{"formula": "potassium nitrate-IV", "case": "(010)-oriented surface, 5.3 Å slab", "xc": "HSE", "VBM depth below vacuum [eV]": 7.42}
{"formula": "Ca2PbO4", "sg": "Pbam", "case": "(010) surface, 4.9 Å film", "xc": "r²SCAN", "nearest-neighbor distance averaged over all atoms [angstrom]": 2.181, "film thickness (nucleus to nucleus) [angstrom]": 3.652, "shortest nearest-neighbor distance [angstrom]": 2.128}
{"formula": "orthorhombic NiPdSi2", "sg": "Pmn2_1, orthorhombic", "case": "(100)-oriented surface, 10.2 Å slab", "xc": "GGA-PBEsol", "surface energy per unit area [J/m²]": 1.79}
{"formula": "Ti5C2N3", "sg": "R-3m", "xc": "GGA-PBE", "DOS near EF (about ±0.4 eV) [states/eV per atom]": 0.325}
{"formula": "zinc-blende indium phosphide", "case": "(110)-oriented surface, 16.6 Å slab", "xc": "GGA-PBE", "VBM depth below vacuum [eV]": 5.17, "observed": "ionisation energy 5.68 eV (single crystal, (110) face, photoelectric threshold)"}
{"formula": "WMo3SeTe7", "sg": "P3m1", "case": "neutral Te vacancy (site 7 of 7), 36-atom cell", "xc": "DFT-LDA", "computed width of the largest electronic gap close to EF [eV]": 0.371, "computed HOMO-LUMO energy gap ΔEHL [eV]": 0.371}
{"formula": "tin dioxide", "case": "(001)-oriented slab, slab thickness of about 8 Å", "xc": "GGA-PBEsol", "computed E_gap [eV]": 0.55}
{"formula": "HfTa2O6", "sg": "P-3m1", "case": "(10-10) surface, 12.6 Å film", "xc": "RPBE", "remark": "doubtful: it includes the strain energy of another functional's geometry", "surface energy per unit area [J/m²]": 0.22}